Computed values

triclinic Co₃Ni₁₁Na₃O₂₈ (space group P1) | r2SCAN+rVV10 | calculated Eg^dir: 0.16 eV